Calculated properties

r2SCAN+rVV10 run on clean Ge(001)-2x1, reaction SiH2Cl2(g) → SiHCl2* + H* (dissociative adsorption; SiHCl2 goes to the Ge atom and H to the Si atom) at the two atoms of one dimer (bare Ge and bare Si), 2.56 nm² supercell finished: TS distance between the Si and Ge atoms that become bonded = 2.96 Å, TS distance between the H and Si atoms that become bonded = 1.67 Å, d(Si–H) at the TS (bond cleaved) = 1.63 Å, lower bound on the imaginary vibrational wavenumber of the transition state = 148 cm⁻¹
HSE06 hybrid DFT run on α-Al2O3, Al vacancy, charge +2, spin 3/2, about C1 symmetry, nucleus: O with 3 Al at 1.85 to 1.95 Å, 3.06 Å from the atom with the most spin (remark: a lower, rearranged state exists; the state is in doubt) finished: isotropic hyperfine interaction with the oxygen-17 nucleus = -17.1 MHz, anisotropic part b of the ¹⁷O hyperfine interaction (A∥ = a_iso + 2b) = -39.0 MHz, ¹⁷O quadrupolar coupling constant CQ = -11.7 MHz, EFG asymmetry parameter η = 0.22, integrated spin magnetization in the atom's Voronoi volume = 0.740 electrons, net s-electron spin within the atom's projector augmented-wave sphere = 0.012 electrons